* Sc(N(CH3)2)3 + Al(CH3)3 → Sc(N(CH3)2)2(CH3) + Al(N(CH3)2)(CH3)2 (gas phase): ωB97X-D3(BJ) R_Sc–N (reacting bond in reactant 1) 2.00 Å, MBO(Sc–N) for the reacting bond in the first reactant 0.88, first reactant's Hirshfeld charge on scandium 0.68 e, length of the reacting Al–C bond in the second reactant 1.96 Å, Mayer bond order (MBO) of the reactive Al–C bond in the second reactant 1.05, q_Hirshfeld(Al) in reactant 2 0.59 e
* product complex of the gas-phase silylation Sc(Me-amd)Cp2 + Si2H6 → Sc(SiH3)Cp2 + SiH3N(C(CH3)(NCH3))(CH3), singlet; Me-amd: N,N'-dimethylacetamidinate: ωB97X-D3(BJ) Sc–N distance (bond broken in the reaction) 2.38 Å, Mayer bond order (MBO) of the Sc–N bond cleaved during the reaction 0.33, length of the Si-Si bond cleaved in the reaction 3.51 Å, Mayer bond order of the Si-Si bond cleaved in the reaction 0.04, r(Sc–Si) for the bond made in the reaction 2.70 Å, scandium-silicon bond order from Mayer analysis for the bond that the reaction forms 0.82